Calculated properties

monoclinic ordered Mg0.8Hg0.2O (space group C2/m, monoclinic) was studied in DFT-r2SCAN, where its computed electronic band gap equals 1.92 eV.
Within TM, orthorhombic V2NbSb (vanadium niobium antimonide) (space group Ama2, orthorhombic) is found to have a computed electronic band gap of 0.00 eV.
trigonal ZrSnS2Te2 (space group P3m1, trigonal) was studied in HSE06+D3(BJ), where its lowest q = 0 optical phonon frequency ν_opt (minus sign if imaginary) equals 30.92 1/cm.
LaRu (space group P63/mmc) was studied in DFT-HSE06 (remark: without LO-TO splitting), where its highest optical phonon frequency at Γ equals 300 1/cm.
Within BLYP, PtCu3 (space group Pm-3m) is found to have a DOS within ~0.2 eV of E_F of 0.432 states/eV per atom and a mean Fermi velocity ⟨v_F⟩ of 6.173 10⁵ m/s.
trigonal ordered Sn0.125Si0.375Ge0.5 (space group P3m1, trigonal) (at 1 GPa) was studied in CHGNet 0.3.0 (machine-learned potential), where its lowest q = 0 optical phonon frequency ν_opt (minus sign if imaginary) equals 30.84 1/cm.
Within DFT-PBEsol, hexagonal CoMoN2 (cobalt molybdenum nitride) (space group P63mc, hexagonal) is found to have an elastic constant C13 of 158.9 GPa, an elastic constant C33 of 777.6 GPa, an elastic constant C44 of 63.07 GPa, a largest single-site spin moment (m_max) of 0.730 μB, a ν (Hill average) of 0.322 and a longitudinal sound speed in the polycrystalline material of 7.664 km/s.
Within PET-OMat-S (machine-learned potential), tetragonal Ni2CuAl intermetallic (space group I4/mmm, tetragonal) (-1% biaxial strain in the (001) plane) is found to have a lowest q = 0 optical phonon frequency ν_opt (minus sign if imaginary) of 193.9 1/cm.
cubic PtGaGe (platinum gallium germanide) (space group F-43m, cubic) was studied in PET-OMat-S (machine-learned potential), where its formation energy from the elements equals -0.47 eV atom⁻¹.
rhombohedral ordered In0.8Ga0.2As0.2P0.8 (space group R3m, rhombohedral) was studied in DFT-r2SCAN, where its formation energy from the elements equals -0.38 eV atom⁻¹.
monoclinic Ag2CdGeTe2Se2 (space group C2, monoclinic) (-0.75% biaxial strain in the (100) plane) was studied in GW (G₀W₀@r²SCAN), where its computed electronic band gap equals 0.63 eV.
orthorhombic ordered Ga0.8Al0.2As0.4Sb0.6 (space group Imm2, orthorhombic) was studied in DFT-r2SCAN (remark: without LO-TO splitting), where its highest optical phonon frequency at Γ equals 342 1/cm.
rhombohedral Y2RuNi3 intermetallic (space group R-3m, rhombohedral) was studied in TM, where its formation energy from the elements equals -0.33 eV atom⁻¹.
In3NAs2 (space group P3m1) (+3% uniaxial strain along [0001]) was studied in DFT-r2SCAN, where its volume per atom equals 24.2 Å³/atom.
Within DFT-r2SCAN, orthorhombic GeSiC (space group Imm2, orthorhombic) (-1.5% uniaxial strain along [100]) is found to have an a of 3.341 angstrom, a unit-cell edge length b of 3.428 angstrom, a unit-cell edge length c of 14.77 angstrom, a crystal density of 4.426 g/cm3, a mean distance to the closest neighbouring atom of 2.037 angstrom and a shortest C–X distance (X in the first shell) of 1.960 angstrom.
Within DFT-PBEsol, tetragonal BaPdGe3 (barium palladium germanide) (space group I4mm, tetragonal) (-1% uniaxial strain along [110]) is found to have a volume per atom of 21.0 Å³/atom.
Within vdW-DF3-opt2, trigonal BiTeF (space group P3m1, trigonal) (remark: without LO-TO splitting) is found to have a highest optical phonon frequency at Γ of 171 1/cm.
trigonal LaPtI (lanthanum platinum iodide) (space group P-3m1, trigonal) (+2.25% biaxial strain in the (0001) plane) was studied in rev-vdW-DF2, where its strain energy equals 7.441 meV per atom and its mean in-plane stress σ_∥ (positive = tensile) equals 1.686 GPa.
Within DFT-PBEsol, orthorhombic CaO3 (calcium oxide) (space group Aea2, orthorhombic) is found to have a lowest q = 0 optical phonon frequency ν_opt (minus sign if imaginary) of 89.90 1/cm, a direction-averaged optical dielectric constant of 3.300 and a polarization-averaged long-wavelength refractive index of 1.817.
Within SCAN+rVV10, Ba2TlNbO6 (space group Fm-3m) is found to have a volume per atom of 14.8 Å³/atom.
rhombohedral SrPbSn2O6 (strontium lead tin oxide) (space group R3, rhombohedral) (-1.6% uniaxial strain along [0001]) was studied in DFT-HSE06, where its computed electronic band gap equals 3.59 eV.
Within DFT-r2SCAN, rhombohedral Mg5ZnTe3Se3 (space group R3, rhombohedral) is found to have an electron effective mass of 0.21 m0.
In2Ga5As7 (space group R3m) was studied in DFT-HSE06, where its formation energy from the elements equals -0.41 eV atom⁻¹.
tetragonal ordered AlP0.25As0.5Sb0.25 (space group P-42m, tetragonal) was studied in DFT-r2SCAN, where its shear sound speed (polycrystalline) equals 3.452 km/s and its elastic Debye temperature θ_D equals 397.0 K.